Within r²SCAN, Zr₂Ni₂Ga (space group P4/mbm, #127) is found to have a DOS at the Fermi level of 0.58 per eV per atom.
LiNbPt₆ (space group P4/mmm, #123) was studied in r²SCAN, where its heat of formation equals -0.63 eV/atom.